Calculated properties

1. Cr migration along the Σ5 (310)[001] symmetric tilt grain boundary in fcc Au: DFT-PBEsol (remark: the same calculation in r2SCAN missed its lab check; may depend on the cell's width; metastable, as the host can rebuild around the defect) ΔE_seg (reference: most stable solute site in bulk Au, negative = segregation favored) -0.02 eV